1. La2AuAl in P4/mmm: DFT-r2SCAN mean Bader atomic volume of lanthanum 24.2 Å3, mean Bader atomic volume of gold 30.6 Å3, mean Bader atomic volume of aluminum 30.4 Å3
2. BaU₂Te₅ in No. 140: DFT-HSE06 calculated VBM–CBM gap 0.6 eV
3. Sc₄BiP₂ in No. 63: DFT-r2SCAN absorption cross section per unit volume of a small sphere in water from 400 to 700 nm 12 μm²/μm³, absorption cross section per unit volume of a small sphere in water from 700 to 1350 nm 7.8 μm²/μm³
4. Ca₃Zn₂Si₃ in No. 63: DFT-r2SCAN nearest-neighbour Si–Si distance 2.34 Å, shortest Zn–Si bond length 2.43 Å, shortest Ca–Si bond length 2.96 Å
5. BiGa₂OF₇ in No. 44: DFT-r2SCAN per-atom electron population of the occupied Ga(4p) states 0.6, centroid of the occupied Ga 4p PDOS (E_VBM = 0) -4.07 eV, per-atom electron population of the occupied O(2p) states 5.0, centroid of the occupied O 2p PDOS (E_VBM = 0) -1.68 eV, per-atom electron population of the occupied F(2p) states 5.6, centroid of the occupied F 2p PDOS (E_VBM = 0) -2.93 eV
6. Zr3RuS6 in R-3: DFT-r2SCAN average volume per atom 19 Å³ per atom
7. RbLaBeSe₃ in No. 63: r²SCAN+rVV10 m_e* along a 0.46 m_0, electron m* (∥ b) 1.0 m_0, c-axis electron effective mass 1.2 m_0
8. Ba₃In₂ in No. 139: DFT-r2SCAN total magnetic moment per atom 0.0 μB/atom
9. YCrS₃ in No. 62: DFT-r2SCAN total magnetic moment per atom 0.6 μB/atom
10. Mo4Co3 in P6/mmm: r²SCAN + SOC cobalt orbital moment m_orb for S ∥ c 0.056 Bohr magnetons, m_orb(Co) for M ∥ a 0.089 Bohr magnetons
11. HfTiCN in R3m: DFT-r2SCAN ε_2^inter(0.5 eV) 9.2, ε_2^inter(0.75 eV) 2.9, ε_2^inter(1 eV) 4.6, ε_2^inter(1.25 eV) 5.1, ε_2^inter(1.5 eV) 4.5, ε_2^inter(2 eV) 4.0
12. Rb₂PbZnO₄ in No. 82: DFT-HSE06 calculated VBM–CBM gap 2.3 eV